First-principles data

DD-RSH-CAM gives orthorhombic Ca3 Mg1 O4 (Cmmm) (+1.6% uniaxial strain along [001], other dimensions held) a theoretical direct gap E$_g$,dir of 7.201 eV.
DFT (LDA) predicts that trigonal Al2 As2 B1 P1 (P3m1) (+0.5% biaxial strain in the (0001) plane) has a theoretical direct gap E$_g$,dir of 0.375 eV.